Calculated properties

[scalar-relativistic r2SCAN] Cu + Hf system (two neutral atoms in free space), lowest electronic state found: energy of the next electron configuration found above the lowest (1 Å apart) = 0.82 eV, energy of the next electron configuration found above the lowest (1.1 Å apart) = 0.69 eV, energy of the next electron configuration found above the lowest (1.2 Å apart) = 0.47 eV, energy of the next electron configuration found above the lowest (1.3 Å apart) = 0.05 eV, energy of the next electron configuration found above the lowest (1.4 Å apart) = 0.05 eV, energy of the next electron configuration found above the lowest (1.5 Å apart) = 0.08 eV
[scalar-relativistic r2SCAN] V + Sb system (two neutral atoms in free space), lowest electronic state found: energy of the next electron configuration found above the lowest (1.4 Å apart) = 0.35 eV, energy of the next electron configuration found above the lowest (1.6 Å apart) = 0.72 eV, energy of the next electron configuration found above the lowest (1.8 Å apart) = 0.03 eV, energy of the next electron configuration found above the lowest (2 Å apart) = 0.52 eV, energy of the next electron configuration found above the lowest (2.2 Å apart) = 0.66 eV, energy of the next electron configuration found above the lowest (2.4 Å apart) = 0.54 eV
[scalar-relativistic r2SCAN] Be + Os system (two neutral atoms in free space), lowest electronic state found: energy of the next electron configuration found above the lowest (1.6 Å apart) = 0.73 eV, energy of the next electron configuration found above the lowest (1.8 Å apart) = 0.26 eV
[scalar-relativistic r2SCAN] Kr + Tc system (two neutral atoms in free space), lowest electronic state found: energy of the next electron configuration found above the lowest (1.8 Å apart) = 0.19 eV, energy of the next electron configuration found above the lowest (2 Å apart) = 0.01 eV, energy of the next electron configuration found above the lowest (2.2 Å apart) = 0.20 eV, energy of the next electron configuration found above the lowest (2.4 Å apart) = 0.14 eV, energy of the next electron configuration found above the lowest (2.6 Å apart) = 0.13 eV, energy of the next electron configuration found above the lowest (2.8 Å apart) = 0.13 eV
[scalar-relativistic r2SCAN] H + Bi system (two neutral atoms in free space), lowest electronic state found: energy of the next electron configuration found above the lowest (0.07 Å apart) = 0.20 eV, energy of the next electron configuration found above the lowest (0.1 Å apart) = 0.22 eV, energy of the next electron configuration found above the lowest (0.125 Å apart) = 0.29 eV, energy of the next electron configuration found above the lowest (0.15 Å apart) = 0.35 eV, energy of the next electron configuration found above the lowest (0.2 Å apart) = 0.39 eV, energy of the next electron configuration found above the lowest (0.25 Å apart) = 0.46 eV
[scalar-relativistic r2SCAN] Se + Ir system (two neutral atoms in free space), lowest electronic state found: energy of the next electron configuration found above the lowest (0.4 Å apart) = 0.67 eV, energy of the next electron configuration found above the lowest (1 Å apart) = 0.82 eV, energy of the next electron configuration found above the lowest (1.1 Å apart) = 0.29 eV, energy of the next electron configuration found above the lowest (1.2 Å apart) = 0.84 eV, energy of the next electron configuration found above the lowest (1.6 Å apart) = 0.95 eV, energy of the next electron configuration found above the lowest (1.8 Å apart) = 0.16 eV
[scalar-relativistic r2SCAN] Ti + Co system (two neutral atoms in free space), lowest electronic state found: energy of the next electron configuration found above the lowest (0.4 Å apart) = 0.67 eV, energy of the next electron configuration found above the lowest (0.45 Å apart) = 0.19 eV, energy of the next electron configuration found above the lowest (0.5 Å apart) = 0.02 eV, energy of the next electron configuration found above the lowest (0.7 Å apart) = 0.67 eV, energy of the next electron configuration found above the lowest (0.8 Å apart) = 0.57 eV, energy of the next electron configuration found above the lowest (0.9 Å apart) = 0.50 eV
[scalar-relativistic r2SCAN] O + Mg system (two neutral atoms in free space), lowest electronic state found: energy of the next electron configuration found above the lowest (1.3 Å apart) = 0.82 eV, energy of the next electron configuration found above the lowest (1.4 Å apart) = 0.91 eV, energy of the next electron configuration found above the lowest (1.5 Å apart) = 0.94 eV
[scalar-relativistic r2SCAN] Ti + Ni system (two neutral atoms in free space), lowest electronic state found: energy of the next electron configuration found above the lowest (0.2 Å apart) = 0.39 eV, energy of the next electron configuration found above the lowest (0.25 Å apart) = 0.42 eV, energy of the next electron configuration found above the lowest (0.3 Å apart) = 0.37 eV, energy of the next electron configuration found above the lowest (0.35 Å apart) = 0.23 eV, energy of the next electron configuration found above the lowest (0.45 Å apart) = 0.66 eV, energy of the next electron configuration found above the lowest (0.8 Å apart) = 0.46 eV
[scalar-relativistic r2SCAN] S + Nb system (two neutral atoms in free space), lowest electronic state found: energy of the next electron configuration found above the lowest (0.8 Å apart) = 0.55 eV, energy of the next electron configuration found above the lowest (0.9 Å apart) = 0.11 eV, energy of the next electron configuration found above the lowest (1 Å apart) = 0.36 eV, energy of the next electron configuration found above the lowest (1.1 Å apart) = 0.51 eV, energy of the next electron configuration found above the lowest (1.2 Å apart) = 0.31 eV, energy of the next electron configuration found above the lowest (1.3 Å apart) = 0.85 eV
[scalar-relativistic r2SCAN] Li + Hf system (two neutral atoms in free space), lowest electronic state found: energy of the next electron configuration found above the lowest (1.2 Å apart) = 0.54 eV, energy of the next electron configuration found above the lowest (1.3 Å apart) = 0.44 eV, energy of the next electron configuration found above the lowest (1.4 Å apart) = 0.33 eV, energy of the next electron configuration found above the lowest (1.5 Å apart) = 0.22 eV, energy of the next electron configuration found above the lowest (1.6 Å apart) = 0.11 eV, energy of the next electron configuration found above the lowest (1.8 Å apart) = 0.12 eV
[scalar-relativistic r2SCAN] Cd + Ta system (two neutral atoms in free space), lowest electronic state found: energy of the next electron configuration found above the lowest (0.4 Å apart) = 0.17 eV, energy of the next electron configuration found above the lowest (0.45 Å apart) = 0.64 eV, energy of the next electron configuration found above the lowest (0.5 Å apart) = 0.59 eV, energy of the next electron configuration found above the lowest (0.6 Å apart) = 0.30 eV, energy of the next electron configuration found above the lowest (0.7 Å apart) = 0.53 eV, energy of the next electron configuration found above the lowest (0.8 Å apart) = 0.22 eV
[scalar-relativistic r2SCAN] Ca + Pt system (two neutral atoms in free space), lowest electronic state found: energy of the next electron configuration found above the lowest (0.3 Å apart) = 0.35 eV, energy of the next electron configuration found above the lowest (0.35 Å apart) = 0.54 eV, energy of the next electron configuration found above the lowest (0.4 Å apart) = 0.84 eV, energy of the next electron configuration found above the lowest (0.45 Å apart) = 0.87 eV, energy of the next electron configuration found above the lowest (0.5 Å apart) = 0.02 eV, energy of the next electron configuration found above the lowest (0.6 Å apart) = 0.56 eV
[scalar-relativistic r2SCAN] Sn + Lu system (two neutral atoms in free space), lowest electronic state found: energy of the next electron configuration found above the lowest (1.8 Å apart) = 0.70 eV, energy of the next electron configuration found above the lowest (2 Å apart) = 0.22 eV, energy of the next electron configuration found above the lowest (2.2 Å apart) = 0.35 eV, energy of the next electron configuration found above the lowest (2.4 Å apart) = 0.29 eV, energy of the next electron configuration found above the lowest (2.6 Å apart) = 0.05 eV
[scalar-relativistic r2SCAN] He + Xe system (two neutral atoms in free space), lowest electronic state found: energy of the next electron configuration found above the lowest (0.1 Å apart) = 0.35 eV, energy of the next electron configuration found above the lowest (0.125 Å apart) = 0.42 eV, energy of the next electron configuration found above the lowest (0.2 Å apart) = 0.69 eV, energy of the next electron configuration found above the lowest (0.4 Å apart) = 0.25 eV, energy of the next electron configuration found above the lowest (0.5 Å apart) = 0.54 eV
[scalar-relativistic r2SCAN] Ca + Bi system (two neutral atoms in free space), lowest electronic state found: energy of the next electron configuration found above the lowest (2.6 Å apart) = 0.61 eV
[scalar-relativistic r2SCAN] In + Ir system (two neutral atoms in free space), lowest electronic state found: energy of the next electron configuration found above the lowest (1.8 Å apart) = 0.35 eV, energy of the next electron configuration found above the lowest (2 Å apart) = 0.63 eV, energy of the next electron configuration found above the lowest (2.2 Å apart) = 0.71 eV, energy of the next electron configuration found above the lowest (2.4 Å apart) = 0.39 eV
[scalar-relativistic r2SCAN] Ni + Lu system (two neutral atoms in free space), lowest electronic state found: energy of the next electron configuration found above the lowest (1.1 Å apart) = 0.55 eV, energy of the next electron configuration found above the lowest (1.2 Å apart) = 0.34 eV, energy of the next electron configuration found above the lowest (1.3 Å apart) = 0.13 eV, energy of the next electron configuration found above the lowest (1.4 Å apart) = 0.07 eV, energy of the next electron configuration found above the lowest (1.5 Å apart) = 0.27 eV, energy of the next electron configuration found above the lowest (1.6 Å apart) = 0.45 eV
[scalar-relativistic r2SCAN] Cl + Mn system (two neutral atoms in free space), lowest electronic state found: energy of the next electron configuration found above the lowest (1.6 Å apart) = 0.63 eV, energy of the next electron configuration found above the lowest (1.8 Å apart) = 0.13 eV, energy of the next electron configuration found above the lowest (2 Å apart) = 0.57 eV
[scalar-relativistic r2SCAN] N + Cu system (two neutral atoms in free space), lowest electronic state found: energy of the next electron configuration found above the lowest (1 Å apart) = 0.16 eV, energy of the next electron configuration found above the lowest (1.1 Å apart) = 0.45 eV, energy of the next electron configuration found above the lowest (1.2 Å apart) = 0.74 eV
[scalar-relativistic r2SCAN] Te + Os system (two neutral atoms in free space), lowest electronic state found: energy of the next electron configuration found above the lowest (1.1 Å apart) = 0.86 eV, energy of the next electron configuration found above the lowest (1.2 Å apart) = 0.83 eV, energy of the next electron configuration found above the lowest (1.3 Å apart) = 0.37 eV, energy of the next electron configuration found above the lowest (1.4 Å apart) = 0.60 eV, energy of the next electron configuration found above the lowest (1.6 Å apart) = 0.60 eV, energy of the next electron configuration found above the lowest (1.8 Å apart) = 0.03 eV
[scalar-relativistic r2SCAN] an isolated pair of neutral Tl and Pb atoms, lowest electronic state found: energy of the next electron configuration found above the lowest (2.4 Å apart) = 0.60 eV, energy of the next electron configuration found above the lowest (2.6 Å apart) = 0.95 eV
[scalar-relativistic r2SCAN] an isolated pair of neutral Ga and Mo atoms, lowest electronic state found: energy of the next electron configuration found above the lowest (1 Å apart) = 0.84 eV, energy of the next electron configuration found above the lowest (1.2 Å apart) = 0.34 eV, energy of the next electron configuration found above the lowest (1.3 Å apart) = 0.44 eV, energy of the next electron configuration found above the lowest (1.8 Å apart) = 0.25 eV, energy of the next electron configuration found above the lowest (2 Å apart) = 0.45 eV, energy of the next electron configuration found above the lowest (2.2 Å apart) = 0.39 eV
[scalar-relativistic r2SCAN] C + Tc system (two neutral atoms in free space), lowest electronic state found: energy of the next electron configuration found above the lowest (0.15 Å apart) = 0.60 eV, energy of the next electron configuration found above the lowest (0.2 Å apart) = 0.79 eV, energy of the next electron configuration found above the lowest (0.8 Å apart) = 0.28 eV, energy of the next electron configuration found above the lowest (1 Å apart) = 0.73 eV, energy of the next electron configuration found above the lowest (1.1 Å apart) = 0.01 eV, energy of the next electron configuration found above the lowest (1.2 Å apart) = 0.06 eV
[scalar-relativistic r2SCAN] P + Os system (two neutral atoms in free space), lowest electronic state found: energy of the next electron configuration found above the lowest (0.9 Å apart) = 0.32 eV, energy of the next electron configuration found above the lowest (1 Å apart) = 0.22 eV, energy of the next electron configuration found above the lowest (1.1 Å apart) = 0.82 eV, energy of the next electron configuration found above the lowest (1.3 Å apart) = 0.24 eV, energy of the next electron configuration found above the lowest (1.4 Å apart) = 0.50 eV, energy of the next electron configuration found above the lowest (1.8 Å apart) = 0.81 eV
[scalar-relativistic r2SCAN] an isolated pair of neutral Na and Kr atoms, lowest electronic state found: energy of the next electron configuration found above the lowest (0.25 Å apart) = 0.97 eV, energy of the next electron configuration found above the lowest (0.3 Å apart) = 0.19 eV, energy of the next electron configuration found above the lowest (0.35 Å apart) = 0.99 eV, energy of the next electron configuration found above the lowest (0.6 Å apart) = 0.74 eV, energy of the next electron configuration found above the lowest (0.7 Å apart) = 0.27 eV, energy of the next electron configuration found above the lowest (0.8 Å apart) = 0.75 eV
[scalar-relativistic r2SCAN] Ne + W system (two neutral atoms in free space), lowest electronic state found: energy of the next electron configuration found above the lowest (0.7 Å apart) = 0.60 eV, energy of the next electron configuration found above the lowest (1.2 Å apart) = 0.11 eV, energy of the next electron configuration found above the lowest (1.3 Å apart) = 0.38 eV, energy of the next electron configuration found above the lowest (1.8 Å apart) = 0.36 eV, energy of the next electron configuration found above the lowest (2 Å apart) = 0.23 eV, energy of the next electron configuration found above the lowest (2.2 Å apart) = 0.57 eV
[scalar-relativistic r2SCAN] Ti + Fe system (two neutral atoms in free space), lowest electronic state found: energy of the next electron configuration found above the lowest (1.3 Å apart) = 0.97 eV
[scalar-relativistic r2SCAN] Cd + Ir system (two neutral atoms in free space), lowest electronic state found: energy of the next electron configuration found above the lowest (1.2 Å apart) = 0.45 eV, energy of the next electron configuration found above the lowest (1.3 Å apart) = 0.58 eV, energy of the next electron configuration found above the lowest (1.4 Å apart) = 0.74 eV, energy of the next electron configuration found above the lowest (1.5 Å apart) = 0.79 eV, energy of the next electron configuration found above the lowest (1.6 Å apart) = 0.73 eV, energy of the next electron configuration found above the lowest (1.8 Å apart) = 0.18 eV
[scalar-relativistic r2SCAN] Ti + Os system (two neutral atoms in free space), lowest electronic state found: energy of the next electron configuration found above the lowest (0.7 Å apart) = 0.56 eV
[scalar-relativistic r2SCAN] Tc + Hf system (two neutral atoms in free space), lowest electronic state found: energy of the next electron configuration found above the lowest (0.35 Å apart) = 0.02 eV, energy of the next electron configuration found above the lowest (0.4 Å apart) = 0.82 eV, energy of the next electron configuration found above the lowest (0.45 Å apart) = 0.24 eV, energy of the next electron configuration found above the lowest (0.5 Å apart) = 0.08 eV, energy of the next electron configuration found above the lowest (0.6 Å apart) = 0.02 eV, energy of the next electron configuration found above the lowest (0.7 Å apart) = 0.17 eV
[scalar-relativistic r2SCAN] Li + Be system (two neutral atoms in free space), lowest electronic state found: energy of the next electron configuration found above the lowest (0.1 Å apart) = 0.12 eV, energy of the next electron configuration found above the lowest (0.2 Å apart) = 0.56 eV, energy of the next electron configuration found above the lowest (0.3 Å apart) = 0.41 eV, energy of the next electron configuration found above the lowest (0.35 Å apart) = 0.71 eV, energy of the next electron configuration found above the lowest (0.4 Å apart) = 0.93 eV, energy of the next electron configuration found above the lowest (1 Å apart) = 0.79 eV